Simulation summary

ordered In0.5Ga0.5Sb [#123]
functional: r²SCAN+rVV10
compression modulus: 61 GPa